Formula & Case & Functional & N↑ − N↓ summed over all Mn atoms [electrons] & N↑ − N↓ summed over all O atoms [electrons] & N↑ − N↓ summed over all Ti atoms [electrons] \\
\hline
anatase (TiO2) & Mn substituting for Ti (Mn_Ti), charge state 0, S = 3/2, approximately D_2d symmetry & HSE06 & 2.92 & 0.04 & 0.05 \\